Simulation summary

formula & symmetry & case & theory & electrical resistivity due to phonon scattering at 77 K in the Ziman approximation, using r2SCAN with any correction for spin-orbit interaction [μΩ-cm] \\
\hline
calcium tungsten carbide CaW$_4$C$_4$ & I4/m, No. 87 & spin-orbit: if heavy & the Boltzmann equation for a metal (r²SCAN, scaled by Ziman's formula, with PBEsol's spin-orbit correction) & 24.79 \\
Hf6O & R-3 & - & the Boltzmann equation for a metal (r²SCAN, scaled by Ziman's formula, with PBEsol's spin-orbit correction) & 11.55 \\
BaPt$_3$Zn$_2$ intermetallic & Cmmm, No. 65 & - & the Boltzmann equation for a metal (r²SCAN, scaled by Ziman's formula, with PBEsol's spin-orbit correction) & 6.87 \\
Hf3TiRu4 & Im-3m & spin-orbit: if heavy & the Boltzmann equation for a metal (r²SCAN, scaled by Ziman's formula, with PBEsol's spin-orbit correction) & 0.80 \\
lithium lutetium yttrium nitride Li$_2$Lu$_2$Y$_4$N$_7$ & R$\bar{3}$m, No. 166 & spin-orbit: if heavy & the Boltzmann equation for a metal (r²SCAN, scaled by Ziman's formula, with PBEsol's spin-orbit correction) & 4.04 \\
Lu$_3$As$_2$Se & I4/mmm, No. 139 & spin-orbit: if heavy & the Boltzmann equation for a metal (r²SCAN, scaled by Ziman's formula, with PBEsol's spin-orbit correction) & 3.04 \\
vanadium tungsten carbide VWC & P2$_1$2$_1$2, No. 18 & spin-orbit: if heavy & the Boltzmann equation for a metal (r²SCAN, scaled by Ziman's formula, with PBEsol's spin-orbit correction) & 4.20 \\
rhodium telluride Rh$_2$Te & I4/mmm, No. 139 & spin-orbit: if heavy & the Boltzmann equation for a metal (r²SCAN, scaled by Ziman's formula, with PBEsol's spin-orbit correction) & 2.60 \\
YThSbAs & R3m, No. 160 & spin-orbit: if heavy & the Boltzmann equation for a metal (r²SCAN, scaled by Ziman's formula, with PBEsol's spin-orbit correction) & 5.36 \\
PtTeSe & P3m1, No. 156 & spin-orbit: if heavy & the Boltzmann equation for a metal (r²SCAN, scaled by Ziman's formula, with PBEsol's spin-orbit correction) & 9.32 \\
rhenium boride ReB$_2$ & R$\bar{3}$m, No. 166 & spin-orbit: if heavy & the Boltzmann equation for a metal (r²SCAN, scaled by Ziman's formula, with PBEsol's spin-orbit correction) & 1.36 \\
lutetium zirconium nitride Lu$_2$ZrN$_3$ & I4/mmm, No. 139 & spin-orbit: if heavy & the Boltzmann equation for a metal (r²SCAN, scaled by Ziman's formula, with PBEsol's spin-orbit correction) & 1.16 \\
zirconium tantalum boride ZrTaB$_4$ & Immm, No. 71 & - & the Boltzmann equation for a metal (r²SCAN, scaled by Ziman's formula, with PBEsol's spin-orbit correction) & 0.72 \\
Hf4C3N & R-3m & spin-orbit: if heavy & the Boltzmann equation for a metal (r²SCAN, scaled by Ziman's formula, with PBEsol's spin-orbit correction) & 1.20 \\
Hf2TiB6 & P6/mmm & spin-orbit: if heavy & the Boltzmann equation for a metal (r²SCAN, scaled by Ziman's formula, with PBEsol's spin-orbit correction) & 0.40 \\
Ni$_2$IrSn$_4$ intermetallic & R$\bar{3}$m, No. 166 & spin-orbit: if heavy & the Boltzmann equation for a metal (r²SCAN, scaled by Ziman's formula, with PBEsol's spin-orbit correction) & 1.87 \\
TaZn$_3$ intermetallic & Pm$\bar{3}$m, No. 221 & spin-orbit: if heavy & the Boltzmann equation for a metal (r²SCAN, scaled by Ziman's formula, with PBEsol's spin-orbit correction) & 1.95 \\
iridium silicide Ir$_2$Si & Fm$\bar{3}$m, No. 225 & spin-orbit: if heavy & the Boltzmann equation for a metal (r²SCAN, scaled by Ziman's formula, with PBEsol's spin-orbit correction) & 1.57 \\
scandium hafnium nitride Sc$_4$HfN$_5$ & I4/m, No. 87 & spin-orbit: if heavy & the Boltzmann equation for a metal (r²SCAN, scaled by Ziman's formula, with PBEsol's spin-orbit correction) & 0.39 \\
tantalum arsenide Ta$_5$As$_4$ & I4/m, No. 87 & - & the Boltzmann equation for a metal (r²SCAN, scaled by Ziman's formula, with PBEsol's spin-orbit correction) & 10.05 \\
ZrGeSb & P4/nmm, No. 129 & spin-orbit: if heavy & the Boltzmann equation for a metal (r²SCAN, scaled by Ziman's formula, with PBEsol's spin-orbit correction) & 3.71 \\
hafnium beryllium boride Hf$_2$BeB$_3$ & Fmmm, No. 69 & - & the Boltzmann equation for a metal (r²SCAN, scaled by Ziman's formula, with PBEsol's spin-orbit correction) & 1.06 \\
K5Li2Sr2Te3 & P-3m1 & spin-orbit: if heavy & the Boltzmann equation for a metal (r²SCAN, scaled by Ziman's formula, with PBEsol's spin-orbit correction) & 4.03 \\
hafnium zirconium nitride HfZrN$_2$ & R$\bar{3}$m, No. 166 & spin-orbit: if heavy & the Boltzmann equation for a metal (r²SCAN, scaled by Ziman's formula, with PBEsol's spin-orbit correction) & 2.29 \\
AcInGa intermetallic & P6$_3$mc, No. 186 & spin-orbit: if heavy & the Boltzmann equation for a metal (r²SCAN, scaled by Ziman's formula, with PBEsol's spin-orbit correction) & 18.92 \\
RuPtAl$_2$ intermetallic & P4/mmm, No. 123 & - & the Boltzmann equation for a metal (r²SCAN, scaled by Ziman's formula, with PBEsol's spin-orbit correction) & 1.74 \\
hafnium cadmium nitride Hf$_2$CdN & P6$_3$/mmc, No. 194 & spin-orbit: if heavy & the Boltzmann equation for a metal (r²SCAN, scaled by Ziman's formula, with PBEsol's spin-orbit correction) & 4.09 \\
ScZr$_4$Os$_5$ intermetallic & C2/m, No. 12 & - & the Boltzmann equation for a metal (r²SCAN, scaled by Ziman's formula, with PBEsol's spin-orbit correction) & 0.50 \\
ScHfSiAs & R3m & spin-orbit: if heavy & the Boltzmann equation for a metal (r²SCAN, scaled by Ziman's formula, with PBEsol's spin-orbit correction) & 2.13 \\
YTh3C2As2 & R3m & - & the Boltzmann equation for a metal (r²SCAN, scaled by Ziman's formula, with PBEsol's spin-orbit correction) & 15.34 \\